amorphous InGaZnO4 with 6.9 OH/nm², band of the symmetric C-H stretch of CH3 bonded to C (one mode per cell) at the reacting site after the step O-H* + ZnEt2 → O-ZnEt* + C2H6, computational cell 1.2 nm² in area by rev-vdW-DF2 (remark: not checked against measurements; one small patch, and a learned potential made the glass; the product may have lower forms) → infrared band strength per cell for out-of-plane polarisation 7.3 km/mol
gaseous AlCl3(NH3), name: amminetrichloroaluminium by binary-encounter-Bethe (BEB) theory on G0W0 levels//ωB97X-D3(BJ) (remark: not checked against measurements) → total ionization cross section at an incident electron energy of 12 eV 0.189 Å², total ionization cross section at an incident electron energy of 15 eV 2.49 Å², total ionization cross section at an incident electron energy of 20 eV 6.34 Å², total ionization cross section at an incident electron energy of 30 eV 11.6 Å², total ionization cross section at an incident electron energy of 50 eV 15.5 Å², total ionization cross section at an incident electron energy of 70 eV 16.1 Å²
amorphous In-Zn oxide (In:Zn = 1:5), O atom (bonded to 2 In and 2 Zn; 3.79 Å from the defect) at an O vacancy holding one H (charge +1; as H on metal; the missing O was bonded to 1 In and 3 Zn; nearest metals Zn at 2.0 Å, Zn at 2.2 Å, In at 2.6 Å, Zn at 2.7 Å and Zn at 3.2 Å) by HSE06 on r²SCAN geometries (remark: such values missed their lab check; a learned potential made the glass) → ¹⁷O quadrupolar coupling constant C_Q -1.85 MHz
aqueous conversion of [Hf(HPO4)(H2PO4)(OH)3(H2O)]²⁻ (distorted octahedral, singlet, ligand bound by 2 phosphoryl O, protonated at phosphoryl O ×3) to [Hf(HPO4)2(OH)2]²⁻ (octahedral, singlet, ligand bound by 4 phosphoryl O, protonated at phosphoryl O ×2), balanced by liquid water; ligand, in any protonation state: phosphate by LC-ωPBE-D3(BJ)/SMD//B3LYP-D4 with no outer waters (remark: not checked against measurements) → standard free energy change ΔG° at 25 °C -2.9 kJ/mol
the reaction Sc(Cp)* → Sc(cyclo[CCHCHCHCH])* + H* on Al/Sc-terminated Al3Sc(111) precovered with 6.9 Sc per nm², 1.16 nm² cell by rev-vdW-DF2 → stretched C-H bond length in the TS geometry (bond breaking) 1.49 Å, modulus of the imaginary harmonic frequency of the transition structure on a rigid slab 1036 cm^-1, net adsorbate charge at the transition state from Bader analysis -1.55 e, zero-point energy contribution to the forward activation barrier -0.30 eV
molybdenite (MoS2) in P63/mmc, #194, rhenium atom occupying a molybdenum lattice site, N↑ − N↓ equivalent to 0 μB at q = +1 and 1 μB at q = 0 by HSE06 hybrid DFT (remark: such values missed their lab check) → Franck–Condon shift dFC in charge state +1, from the geometry of charge state 0 0.27 eV, Huang–Rhys factor in charge state +1, starting from the geometry of charge state 0 14, ħω_eff, charge state q = +1, along the +1/0 configuration coordinate 20 meV, Franck–Condon shift dFC in charge state 0, from the geometry of charge state +1 0.14 eV, Huang–Rhys factor in charge state 0, starting from the geometry of charge state +1 7.9, ħω_eff, charge state q = 0, along the +1/0 configuration coordinate 18 meV
AlN(10-10) (clean surface), Cl atom (in Cl3Ti; bonded to Ti, and to Al of the surface; Cl-Ti 2.49 Å, Cl-surface Al 2.27 Å) of the adsorbed product of the step TiCl4 → TiCl3* + Cl*, coverage = 1.08/nm2 by r²SCAN ΔSCF on r²SCAN+rVV10 geometries (remark: its lab check passed, but had no case like this; the product may have lower forms) → EB(Cl 2p3/2) (adsorbate-free surface E_vac = 0, calibrated to one experimental line) 204.93 eV
a 5-atom Al cluster on bare RuAl(110), unreacted with the surface by GGA-PBEsol (remark: the same calculation in r2SCAN+rVV10 missed its lab check; a larger cell may hold a lower, longer shape) → E_upright/heaped − E_flat 1.20 eV
bare GaN(10-10), etch step *GaCl + Cl2(g) → *GaCl-Cl + Cl (on 1 N), where Cl is shared with Ga (Cl2 splitting its Cl-Cl bond; once the site has reacted with 1 Cl2), 0.99 nm² cell by r²SCAN+rVV10 → zero-point energy correction to the pre-reaction adsorption energy 0.02 eV
cubic AlNi in Pm-3m, #221, uniaxial tension along [100] superimposed on a constant hydrostatic tensile stress of 2 GPa, other stress components relaxed, stress and strain relative to the hydrostatic state by r2SCAN meta-GGA (remark: past the first instability in r2SCAN) → shortest Ni–Ni bond length at peak stress among bonds present in the unstrained crystal 2.55 Å, d_max(Ni–Ni) at peak stress over the neighbour pairs of the undeformed lattice 4.59 Å, shortest Al–Al bond length at peak stress among bonds present in the unstrained crystal 2.55 Å, d_max(Al–Al) at peak stress over the neighbour pairs of the undeformed lattice 4.59 Å, min. Ni-Al distance at max. stress (neighbors defined at zero strain) 2.92 Å, d_max(Ni–Al) at peak stress over pairs that are neighbors at zero strain 2.92 Å
amorphous Si2N2O with surface densities of 1.7 NH2, 3.4 OH and 3.4 NH per nm², C atom (bonded to 2 H and 2 C; one of 2 alike) of intact adsorbed butanal, coverage = 0.85/nm2 by r²SCAN ΔSCF on r²SCAN+rVV10 geometries (remark: its lab check passed, but had no case like this; one small patch, and a learned potential made the glass; the surface is metastable, as it has a lower form) → EB(C 1s) (adsorbate-free surface E_vac = 0, calibrated to one experimental line) 290.08 eV
amorphous In-Ga-Zn oxide (In:Ga:Zn = 3:2:1), O atom (bonded to 2 Ga and 1 Zn; 3.80 Å from the defect) at an O vacancy (charge +2; the missing O was bonded to 2 In, 1 Ga and 1 Zn; nearest metals Ga at 2.0 Å, In at 2.1 Å, Zn at 2.2 Å, In at 2.2 Å and In at 3.4 Å) by LAK on r²SCAN geometries (remark: such values missed their lab check; a learned potential made the glass) → ¹⁷O quadrupolar coupling constant C_Q 4.84 MHz
gas-phase dissociation MgCp(OtBu) → MgCp + OtBu by ωB97M-V//ωB97X-D3(BJ) (remark: not checked against measurements) → bond dissociation energy D_0 4.21 eV
a-In-Ga-O (cation ratio In:Ga = 1:2), In atom (bonded to 5 O; 3.76 Å from the defect) at an O vacancy (charge +2; the missing O was bonded to 2 In and 1 Ga; nearest metals In at 2.2 Å, In at 2.3 Å, Ga at 2.8 Å, Ga at 3.3 Å and Ga at 3.5 Å) by r2SCAN meta-GGA (remark: not checked against measurements; a learned potential made the glass; includes a lasting rearrangement of the glass; without the cell's charged background, about 0.2 eV higher per unit of positive charge; with the core hole its sign may differ) → initial-state chemical shift of the In 1s binding energy from its mean in the defect-free film 0.51 eV, initial-state indium 1s core-electron binding energy minus that of the same atom without the defect 0.12 eV
O-vacancy defect with 2 added F near the interface of amorphous HfO2 on amorphous SiO2, model 2, in the amorphous HfO2, 1.0 Å away from interface 1 by r2SCAN meta-GGA (remark: one site in one model; shallow levels aren't counted) → thermodynamically stable charge state for all Fermi levels in the gap of amorphous HfO2 0.00 e
reaction TaH3(NH3)Cp2* → TaH2(NH3)Cp2* + H* on N-terminated ε-TaN(10-11) by rev-vdW-DF2 (remark: a lower path, on which other bonds change too, may exist) → stretched Ta-H bond length in the TS geometry (bond breaking) 2.77 Å, modulus of the imaginary harmonic frequency of the transition structure on a rigid slab 687 cm^-1, net adsorbate charge at the transition state from Bader analysis -0.78 e, zero-point energy contribution to the forward activation barrier -0.06 eV
Sn-doped m-ZrO2 (P21/c), 6.25 cat% Sn, 0% biaxial strain relative to the polar phase's (111) plane, lowest-energy orientation for this phase, one Zr30Sn2O64 SQS cell by DFT-LDA (remark: not checked against measurements; the monoclinic phase is strongly distorted) → relative energy (polar Pca2_1 film = 0) 45.3 meV per formula unit
Si(111)-2×2 with adatoms plus rest atoms, clean, N atom (bonded to 2 C, and to Si of the surface) of intact adsorbed pyridine, coverage = 0.65/nm2 by r²SCAN ΔSCF on r²SCAN+rVV10 geometries (remark: the real surface's full reconstruction is left out) → EB(N 1s) (adsorbate-free surface E_vac = 0, calibrated to one experimental line) 403.51 eV
thermal Ir ALD process (precursor: 1-ethylcyclopentadienyl-1,3-cyclohexadieneiridium(I), reactants: O2 then H2, substrate: Ir(100)), doses: 10 Pa for 2 s then 100 Pa for 10 s then 100 Pa for 10 s, with 5 s purges, chd: 1,3-cyclohexadiene by a mean-field microkinetic model on rev-vdW-DF2 (worse than guessing on published processes) (remark: this model missed its lab check; the model has no sink for the precursor's carbon, so any that stays limits growth; no sign that the precursor is stable; the precursor may go on decomposing, so the real window may end far lower; the film may be impure; by-products leave only because the model's crowding weakens their binding; near this end, the outcome rests on a by-product's vapour pressure, which is very unsure; near this end, etching may be this functional's error) → maximum deposition temperature within the ALD window, scanned from 50 to 400 °C 350 °C
VSi2 in P6222, interstitial O, another low site, O next to 2 Si and 1 V, 1.39 Å from the nearest ideal Si site by r2SCAN meta-GGA → smallest ħω of the three localized O modes in a rigid host lattice 28 meV, intermediate ħω of the three localized O modes in a rigid host lattice 79 meV, highest vibrational mode energy ħω of O (host atoms fixed) 80 meV
(101) facet of anatase TiO2, fluorinated with 10.3 F per nm², reaction Ti* + F* + Ga(NMe2)3(g) → Ti(NMe2)* + GaF(NMe2)2(g) at a top Ti atom (originally bonded to 4 O and 2 F), periodic surface cell, 1.16 nm² in area by RPBE//r²SCAN+rVV10 (remark: not checked against measurements) → ΔE_uptake of the ligand -0.10 eV
aqueous SiHF2-SiH3 + H2O reaction assisted by H3PO4 (Si–Si cleavage in a cluster model of silicon), extra explicit waters: 3, etchant: 1 M, mechanism: associative by LC-ωPBE-D3(BJ)/SMD//B3LYP-D4 (remark: this method missed its lab check; the change with temperature is unreliable) → log10 k (Eyring, per bond, k in s⁻¹, 80 °C, 1 M etchant) -5.2, log10 k (Eyring, per bond, k in s⁻¹, 160 °C, 1 M etchant) -3.7
hydroxylated wz-ZnO(0001) (5.6 μ-OH nm⁻²), surface Zn atom (bonded to 5 O; 1.1 Å below the adsorbate-free surface's top heavy atom) beside intact adsorbed N2H4, coverage = 0.92/nm2 by r²SCAN ΔSCF on r²SCAN+rVV10 geometries (remark: the slab has an unscreened polarization field; a bond of the surface opens) → screening component of the substrate-referenced zinc 2p3/2 binding-energy shift 0.37 eV
(-111)-oriented monoclinic HfO2 with a bare surface, band of the antisymmetric Hf-O stretch of O bonded to three Hf and Mo (mixed with the Hf-F stretch of F bonded to Hf and Mo; one mode per cell) at the reacting site after the step MoF6 → MoF5* + F*, computational cell 1.3 nm² in area by GGA-PBEsol (remark: other bonds also changed, which the equation doesn't show; the product may have lower forms) → mean length of the bonds involved in the stretch 2.264 Å
the reaction Ru(acac)2(CO)2* → Ru(acac)2(CO)* + CO* on Ru(0001) precovered with 4.4 C2H5 per nm², 1.59 nm² cell, acac: acetylacetonate by harmonic transition-state theory on r²SCAN+rVV10//rev-vdW-DF2 (remark: the same calculation in rev-vdW-DF2 missed its lab check on clean surfaces' barriers; the layer rearranges into a higher form than its reference, and a lower one may exist; the search may have missed a lower arrangement of the layer; any barrier to entering the layer is left out; may be too fast, as any rise to the separated fragments isn't counted) → log10 of the probability of reaction per impinging gas molecule at 300 °C, provided the layer does not block it 0.0
chlorine loss from adsorbed SiClCH3 (SiClCH3* → SiCH3* + Cl*) on the Mo/Si-terminated (110) slab of tetragonal MoSi2 by harmonic transition-state theory on RPBE//rev-vdW-DF2 → log10 of the rate constant of the forward reaction in s⁻¹ at 200 °C 12.3, log10 of the rate constant of the forward reaction in s⁻¹ at 300 °C 12.4, log10 of the rate constant of the forward reaction in s⁻¹ at 400 °C 12.4, log10 of the reverse rate constant in s⁻¹ at 300 °C, per site at unit coverages 8.4
a-In-Ga-O (cation ratio In:Ga = 3:1), Ga atom (neighbours O at 1.87, 1.93, 1.96 and 1.96 Å; H at 1.73 Å; nearest metal Ga at 3.03 Å; 1.72 Å from the defect) at interstitial H (charge -1; as H on metal; nearest metals Ga at 1.7 Å, In at 2.3 Å, Ga at 2.9 Å, Ga at 3.2 Å and In at 3.3 Å) by HSE06 on r²SCAN geometries (remark: such values missed their lab check; a learned potential made the glass; usually not the lowest form at this charge) → ⁷¹Ga C_Q 25.9 MHz, asymmetry parameter of the nuclear quadrupole interaction 0.26
amorphous 2:1:3 indium-gallium-zinc oxide, In atom (neighbours O at 2.08, 2.21, 2.24 and 2.27 Å; H at 1.79 Å; nearest metal In at 3.31 Å; 1.79 Å from the defect) at an O vacancy holding one H (charge +1; as H on metal; the missing O was bonded to 3 In and 1 Zn; nearest metals In at 2.0 Å, Zn at 2.3 Å, In at 2.4 Å, In at 2.5 Å and Zn at 2.8 Å) by HSE06 on r²SCAN geometries (remark: such values missed their lab check, which had only other elements; a learned potential made the glass) → quadrupole coupling constant C_Q of ¹¹⁵In -434 MHz, asymmetry parameter of the nuclear quadrupole interaction 0.27
cubic NbC in Fm-3m, #225, bound Cl–vacancy pair, with the vacancy on the C site,, Cl coordinated by 6 Nb and 12 C, vacancy formation energy included, Cl from HCl releasing H2, removed C referenced to elemental C by RPBE on rescaled r²SCAN geometries (remark: not checked against measurements; the defect's cell may have distorted, which slightly raises its energy) → solution energy without ZPE correction 3.42 eV, impurity solution energy after r2SCAN zero-point correction 3.43 eV
amorphous 1:1:4 indium-gallium-zinc oxide, Zn atom (neighbours O at 1.96, 1.98 and 1.99 Å; H at 1.64 Å; nearest metal Zn at 2.97 Å; 1.64 Å from the defect) at interstitial H (charge -1; as H on metal; nearest metals Zn at 1.6 Å, Zn at 1.7 Å, Ga at 3.0 Å, Ga at 3.1 Å and Zn at 3.6 Å) by LAK ΔSCF on r²SCAN geometries (remark: not checked against measurements; a learned potential made the glass; usually not the lowest form at this charge; without the cell's charged background, about 0.2 eV higher per unit of positive charge) → core-electron binding energy shift ΔCEBE of Zn 2p from the Zn mean in the defect-free film -0.11 eV
an extra In atom in amorphous Ni50Zr50, relaxed from the largest voids, mean over sites by r2SCAN meta-GGA (remark: a learned potential made the glass) → QTAIM charge of In at the saddle point of the hop with the smallest migration barrier -0.67 e, In Bader volume in the transition state for the lowest-barrier migration hop 23.2 Å³, μ(In) at the saddle point, lowest-barrier hop 0 μB, nearest-neighbour distance of In at the saddle point of the lowest-barrier hop 2.56 Å
free-standing ZrO2 slab (parent phase: polar orthorhombic Pca21, orientation: (110), cation layers: 8), polar axis ∥ c, surface O-to-F exchange (2 F per O) at a coverage of 3 exchanged O per 37 Å² on each face by r²SCAN+rVV10 (remark: not checked against measurements; it may have no barrier to the lower form; only metastable) → mean F–cation distance for 2-fold cation-coordinated F inside the film 2.18 Å, mean Bader charge of F bound to 2 cations inside the film -0.81 e